amorphous SiO2 with 4.1 OH/nm², reaction O-H* + SiH(NMe2)3 → O-SiH(NMe2)2* + HNMe2 (SiH(NMe2)3 = tris(dimethylamino)silane) at a full inhibitor layer of (dimethylamino)trimethylsilane (bound by SiMe3(NMe2) + H* → SiC3H9* + C2H7N; 2.8 per nm²), less one molecule per cell,, at a gas pressure of 10 Pa, in a 1.45 nm² simulation cell by transition-state theory on r2SCAN+rVV10 (remark: not checked against measurements; a higher saddle may lie on the way; an unconfirmed saddle; one patch of a glass that a learned potential made; the by-product is still bonded; the slab has a lower form; with estimated vibrations) -> log10 of the site-normalized net reaction rate in s⁻¹ at 150 °C, with competing channels neglected -6.8, log10 of the site-normalized net reaction rate in s⁻¹ at 250 °C, with competing channels neglected -6.1, log10 of the site-normalized net reaction rate in s⁻¹ at 350 °C, with competing channels neglected -5.6